Calculated properties

Q: What does ωB97M(2)//PBE0-D3(BJ) give for the gas-phase reaction Mg(guan)2 → Mg(guan) + guan (guan: N,N'-diisopropyl-2-dimethylamidoguanidinato) (remark: not checked against measurements)?
A: The BDE_298 is 434.9 kJ mol⁻¹.

Task: estimate the ωB97M-V//PBE0-D3(BJ) result for the gas-phase reaction VCl3(OH) → VCl3 + OH (remark: not checked against measurements; unsure, as CCSD(T) disagrees).
Answer: BDE_298 332.7 kJ mol⁻¹, Gibbs free energy of reaction at 298 K and 1 bar 289 kJ mol⁻¹, Gibbs free energy of reaction at 500 K and 1 bar 259 kJ mol⁻¹ and Gibbs free energy of reaction at 700 K and 1 bar 231 kJ mol⁻¹

Task: estimate the CCSD(T)//PBE0-D3(BJ) result for the gas-phase reaction TiI2 → TiI + I.
Answer: BDE_298 361.2 kJ mol⁻¹

Task: estimate the r²SCAN-D4//PBE0-D3(BJ) result for the gas-phase reaction BMe2(NHtBu) → BMe2 + NHtBu (remark: not checked against measurements).
Answer: BDE_298 500.5 kJ mol⁻¹